## Ta2SiP (space group P4mm)
r²SCAN results
formation energy per atom: -0.47 eV atom⁻¹

## ZrCdIn2 (space group P4/mmm)
r²SCAN results
computed bandgap: 0.00 eV

## Pd$_2$AgSn$_2$ (space group P-3m1)
GGA-PBEsol results
product of resistivity and electron mean free path along the c direction: 16.51 10⁻¹⁶ Ω m²

## V$_4$I$_3$Br$_5$ (space group Cm)
r²SCAN+D3(BJ) results
remark: not the ground state; doubtful
harmonic mean of the directional hole effective masses: 3.931 m_0